Simulation summary

According to TPSS, ordered Sr3Sn0.5Si0.5O [Fm-3m] has a computed electronic band gap of 0.0 eV.